Computed values

With DFT (r2SCAN), we obtain for LaHfSbO6 (P312) an incompressibility of 139 GPa.
Calculations on the barium gold phosphide BaAuP (P63/mmc, No. 194) with r²SCAN+rVV10 yield an incompressibility of 68 GPa.